According to HSE03, B2NAs in P-4m2 has a theoretical band gap of 0.48 eV.